{"compound": "uncovered (110) face of tungsten", "system": "W atom (in ClOW; bonded to O and Cl, and to 3 W of the surface) of reacted WOCl4 (split into ClOW (on W) and 3 × Cl (on W)), 0.88 nm⁻² coverage", "method": "PBEsol ΔSCF on r²SCAN+rVV10 geometries", "remark": "not checked against measurements; other products may be lower; less sure for a transition metal in a compound", "core-level W 4f7/2 binding-energy shift (relative to W bonded to O and 4 Cl in gaseous WOCl4, after adding the adsorbate-free surface's work function) [eV]": -6.00}